Computed values

Crystal	Space group	Case	Method	Result
YPt2Ge	Pnma	-	DFT (r2SCAN)	highest vibration at Γ, without the longitudinal shift 242 cm⁻¹; lowest optical vibration 48 cm⁻¹; frequency of Y in step with its own copies 144.5 cm⁻¹
AgIn3P2Te2	P-4m2, tetragonal	-	derived from AMSET without the carriers' screening of phonons (r2SCAN's bands fitted to HSE06's, with spin-orbit coupling), and from the phonons' Boltzmann equation (r2SCAN+rVV10)	peak figure of merit with holes at 300 K for the calculated lattice 0.065
lanthanum telluride La2Te	R-3m, rhombohedral	-	DFT (r2SCAN)	net moment 0.00 μB/atom
Sr3MgTa2O9 (strontium magnesium tantalate)	P-3m1, trigonal	-	r2SCAN+rVV10	volume 12.7 Å³/atom
LaCr3(BO3)4	R32	-	r2SCAN+U	computed least direct gap 3.11 eV; computed band gap with spin-orbit coupling 3.11 eV
hafnium selenide HfSe	P-6m2, hexagonal	-	DFT (r2SCAN)	net moment 0.00 μB/atom
Ge4SeSnTe4	R3m, rhombohedral	temperature: 600, bands: hse06, carriers: holes, doping: 19	strained cells' levels (r2SCAN, without spin-orbit coupling)	holes' deformation potential 4.0 eV
gadolinium tungsten oxide Gd2W4O15	P-1, triclinic	-	r2SCAN+U+rVV10	lowest optical vibration 56 cm⁻¹